| crystal | space group | method | result |
|---|---|---|---|
| Cs3Mn2H9 | P63/mmc, #194 | DFT-r2SCAN | electron density-of-states effective mass 3.9 m0; N_c at 300 K 1.9e+20 cm^-3; energy separation to the next conduction band of the same spin 0.00 eV; hole effective mass 18 m0; valence band DOS mass 10 m0; N_v at 300 K 8.3e+20 cm^-3 |
| MgCo4O8 | C2/m | r2SCAN+U | electron density-of-states effective mass 7.4 m0; N_c at 300 K 5.1e+20 cm^-3; energy separation to the next conduction band of the same spin 0.00 eV; hole effective mass 2.7 m0; valence band DOS mass 2.8 m0; N_v at 300 K 1.1e+20 cm^-3 |
| Ca3Fe2Ge3O12 | Ia-3d, #230 | r2SCAN+U | electron density-of-states effective mass 4.4 m0; N_c at 300 K 2.3e+20 cm^-3; energy separation to the next conduction band of the same spin 0.00 eV; hole effective mass 20 m0; valence band DOS mass 15 m0; N_v at 300 K 1.4e+21 cm^-3 |
| Lu2W3O12 | Pbcn | DFT-r2SCAN | electron density-of-states effective mass 3.3 m0; N_c at 300 K 1.5e+20 cm^-3; ΔE to next CB 0.00 eV; valence band DOS mass 21 m0; N_v at 300 K 2.4e+21 cm^-3; energy separation between the two highest valence bands 0.00 eV |
| Tl2RuBr6 | C2/m, #12 | r2SCAN+rVV10 | electron density-of-states effective mass 3.5 m0; N_c at 300 K 1.7e+20 cm^-3; energy separation to the next conduction band of the same spin 0.00 eV; hole effective mass 2.6 m0; valence band DOS mass 3.5 m0; N_v at 300 K 1.6e+20 cm^-3 |
| Ba2ScWO6 | R-3m, #166 | r2SCAN+U | electron density-of-states effective mass 1.3 m0; N_c at 300 K 3.8e+19 cm^-3; energy separation to the next conduction band of the same spin 0.00 eV; hole effective mass 2.6 m0; valence band DOS mass 5.3 m0; N_v at 300 K 3.1e+20 cm^-3 |
| AgNpO2(SeO3) | P-1, #2 | DFT-r2SCAN | electron density-of-states effective mass 12 m0; N_c at 300 K 1e+21 cm^-3; energy separation to the next conduction band of the same spin 0.00 eV; E_CBM(opposite spin) − E_CBM 0.29 eV; valence band DOS mass 13 m0; N_v at 300 K 1.2e+21 cm^-3 |
| KDyMgBr6 | P-31c, #163 | r2SCAN+rVV10 | electron density-of-states effective mass 2.3 m0; N_c at 300 K 8.6e+19 cm^-3; ΔE to next CB 0.00 eV; hole effective mass 4.4 m0; valence band DOS mass 9.5 m0; N_v at 300 K 7.4e+20 cm^-3 |